Computed values

## TiNb$_{3}$O$_{4}$ [#164]
DFT-r2SCAN results
ρ$_{calc}$: 7.52 g/cc
ΔE vs. competing phases: 505 meV/atom
E$_{coh}$ per atom: 6.29 eV atom⁻¹
D(E$_{F}$): 0.47 per eV per atom